First-principles data

r2SCAN+rVV10 predicts that ZrSiO4 (space group P2_12_12, #18) (on the lattice of GeSiO4) has an effective mass of electrons of 0.88 m_e.

GFN1-xTB (tight binding) predicts that ZrSi5N8 (space group R-3m, #166) (remark: without LO-TO splitting) has a maximum zone-center phonon frequency (no LO-TO splitting) of 757 1/cm.

GGA-PBEsol predicts that ordered Si0.5Ge2.5N4 (space group Pm, #6) (-0.75% uniaxial strain along [001]) has a computed E_gap of 2.54 eV.

HSE predicts that Ga6P2As3Sb (space group Cm, #8) has a computed smallest direct gap of 1.165 eV.

GGA-PBE gives a 2D sheet of GeSSe (-1.5% biaxial strain in its plane) a strain energy of 6.243 meV per atom and an average in-plane stress σ_2D (+ tensile, − compressive) of -1.681 N/m.

revTPSS predicts that Mo2GaC (space group P6_3/mmc, #194) (on the lattice of Nb2GaC) has an average DOS within approximately ±0.2 eV of the Fermi level of 0.650 states/eV per atom.

DFT-LDA predicts that NaZnAs (space group P4/nmm) (+2.25% biaxial strain in the (001) plane) has a strain energy of 6.837 meV per atom and a mean in-plane stress σ_∥ (positive = tensile) of 2.425 GPa.

revTPSS predicts that Fe2CoNi2 (space group I4mm) has a magnetic moment per atom of 1.60 μB/atom.

GGA-PBEsol predicts that a 2D sheet of VNbTe4 has an average DOS within approximately ±0.2 eV of the Fermi level of 0.677 states/eV per atom, a spin polarisation of the electronic states near the Fermi level of -1.80 % and a maximum local spin moment of 0.938 μB.

GGA-PBE gives VNb5C6 (space group R32, #155) (at 3 GPa) an average volume per atom of 11.2 Å³ per atom.

r²SCAN predicts that ordered In0.4Al0.6N (space group R-3m, #166) (+2.4% biaxial strain in the (0001) plane) has a harmonic mean of the directional hole effective masses of 0.807 m_e, a strain energy of 19.53 meV per atom and a mean in-plane stress σ_∥ (positive = tensile) of 12.55 GPa.

LAK gives Ti2VCu3 (space group P3m1, #156) (at 6 GPa) an average DOS within approximately ±0.2 eV of the Fermi level of 0.736 states/eV per atom.

GGA-PBEsol gives Ag2ZnSnS4 (space group I-4, #82) a computed smallest direct gap of 0.370 eV.

Experimentally, La5Sb3 (P63/mcm) has a = 9.42, c = 6.62 Å (D8_8). GGA-PBEsol gives La5Sb3 (space group P6_3/mcm, #193) a density of 6.967 g cm⁻³, a mean NN distance of 3.216 angstrom, a unit-cell edge length a of 9.446 angstrom, a lattice parameter c of 6.537 angstrom and a Sb-site bond length averaged over the 11 nearest neighbours of 3.462 angstrom.

GGA-PBEsol gives SnSi3Ge4 (space group Amm2) an average volume per atom of 23.7 Å³ per atom.

DFT-LDA predicts that SnTiMoTe6 (space group Cm, #8) (-0.5% biaxial strain in the (001) plane) has an average DOS within approximately ±0.2 eV of the Fermi level of 0.507 states/eV per atom.

DFT-LDA gives Ga2Al2N3As (space group Cm) (+2% biaxial strain in the (010) plane) an average volume per atom of 13.4 Å³ per atom.

GGA-PBE gives MnCoC2O6 (space group R-3, #148) a ΔH_f of -1.30 eV/atom.

GGA-PBE predicts that TaNbO5 (space group Pm) (+3% uniaxial strain along [001], other dimensions held) has a strain energy of 11.37 meV per atom and a uniaxial stress (+ tensile, − compressive) of 8.615 GPa.

PBE+D3(BJ) predicts that MoSeS (space group C2/m, #12) (-2% biaxial strain in the (100) plane) has a d_max from Mo to its first coordination shell of 2.520 angstrom and a (100) out-of-plane strain of 0.794 %.

GGA-PBEsol predicts that AuSbO2 (space group R-3m, #166) (remark: doubtful) has an average DOS within approximately ±0.2 eV of the Fermi level of 0.070 states/eV per atom.

PBE+D3(BJ) gives In5TlBi6 (space group P-4m2) (remark: doubtful: it includes the strain energy of another functional's geometry) a ΔH_f of -0.01 eV/atom.

GGA-PBEsol gives Zr5SnN6 (space group C2/m, #12) a Zr-site bond length averaged over the 6 nearest neighbours of 2.299 angstrom.

LAK predicts that La3Hg (space group I4/mmm) has an average volume per atom of 34.6 Å³ per atom.